Computed values

GGA-PBEsol gives Au2TlY (space group Fm-3m, cubic) (P = 1.5 GPa) a wavenumber of the lowest-lying optical phonon at the Brillouin zone centre (negative if imaginary) of 73.00 cm⁻¹.